Calculated properties

[mBEEF] tetragonal TiPtPdAu (I4̄m2), (1 0 0) facet, 3.9 Å film: electronic DOS in a window of about ±0.2 eV centered on the Fermi energy = 0.924 states/eV per atom
[MS0] tetragonal Hf₃Si₂ (P4/mbm), Mg_Hf (4-fold site), 1 in 24 (remark: doubtful: it includes the strain energy of another functional's geometry): substitutional energy = 1.11 eV
[r²SCAN] low cristobalite (silicon dioxide), Fe_Si, 6.25% Fe: a = 4.972 Å, lattice constant c = 6.996 Å, avg. dopant–NN distance (4 neighbors) = 1.769 Å, relative variation of the volume per atom = 0.492 %
[LDA (VWN)] tetragonal Rh₂CoAl₃ (P4/mmm): magnetic moment = 0.00 μB per atom
[AM05] tetragonal Pd₂AuZn (P4/mmm), Hg_Au, 1 in 8 (remark: doubtful: it includes the strain energy of another functional's geometry): substitutional energy = -0.33 eV
[rVV10] Mo2SnSe6 (Cm), neutral Mo interstitial, 27-atom cell (remark: doubtful: the average over energy may be far from the value at the Fermi level itself, and can even change the other way): electronic DOS in a window of about ±0.4 eV centered on the Fermi energy = 0.261 states/eV per atom
[HSE06] ScNb2B6 (P-31m): electronic DOS in a window of about ±0.4 eV centered on the Fermi energy = 0.194 states/eV per atom
[MS-PBEl] monoclinic RhSbO₄ (P2₁/c), (0 1 0) facet, 9.2 Å film: EA = 5.52 eV
[PET-MAD-S 1.6 (machine-learned potential)] Ba8Sb3AsH4 (I4mm): S-wave velocity of the polycrystalline material = 1.986 km s⁻¹, Debye temperature from elastic constants = 207.9 K
[PBEsol] CsNa2H2F (Immm), (010) surface, 9.2 Å film: ionization potential (IP) = 3.90 eV
[PBEsol] tetragonal BaAuIn₂Ge (I4mm) (remark: without LO-TO splitting): ω_max(Γ) = 190 cm-1
[r²SCAN+rVV10] tetragonal Ba₂AuInO₄ (P4/mmm), Tl_In, 1 in 4: substitutional energy = 3.16 eV
[PBEsol] Ni₅Si, slab model of the (010) surface, about 11 Å thick: electronic DOS in a window of about ±0.2 eV centered on the Fermi energy = 1.279 states/eV per atom, spin polarization near the Fermi level = -36.16 %, max. atomic spin moment m_s = 0.289 Bohr magnetons
[PBEsol] RbCa2Cl5 (Immm), (100) surface, 6.3 Å film: EA = 2.25 eV
[HSE12s] hexagonal Ni₆Ge₂Si (P6̄2m), (101̄0) facet, 22.2 Å film: electronic DOS in a window of about ±0.2 eV centered on the Fermi energy = 0.269 states/eV per atom
[PET-MAD-S 1.6 (machine-learned potential)] tetragonal LaRhGa (P4/nmm): incompressibility = 50 GPa